Computed values

SevenNet-0 (machine-learned potential) gives W$_2$MoGeSi$_5$ (Cm) a formation energy of -0.40 eV/atom.
PBEsol gives a HfSiO$_4$(010) slab (Cmmm) (13.1 Å slab) (remark: doubtful: it includes the strain energy of another functional's geometry) a surface energy γ of 1.43 J m⁻².